We ran RPBE//rev-vdW-DF2 on Si2H6* → SiH3SiH2* + H* on CsCl-type RuSi(110), Ru/Si termination, 2.1 C(CH2)3 per nm² precoverage (0.97 nm² cell, tmm: trimethylenemethane) (remark: a bond is so stretched that an adsorbate may be little more than its pieces) and found that its activation energy of the reverse reaction from the separately adsorbed products is 0.74 eV. We ran RPBE//rev-vdW-DF2 on the reaction HCOOH* → COOH* + H* on Ru(10-15) precovered with 1.2 DMBD per nm² (1.69 nm² cell, dmbd: 2,3-dimethylbutadiene) and found that its activation energy of the reverse reaction from the separately adsorbed products is 1.08 eV. When the dissociation step *CH3OH → *CH3 + *OH on F/Mo(321) with 10.8 F atoms per nm² already on the surface (1.11 nm² of surface per periodic cell) is calculated with RPBE//rev-vdW-DF2 (remark: a structure isn't fully relaxed), the activation energy of the reverse reaction from the separately adsorbed products is 1.66 eV, the transition-state energy relative to the gas-phase reactant is 1.26 eV and the change in transition-state energy from the clean surface, with both energies relative to the gas is 0.97 eV.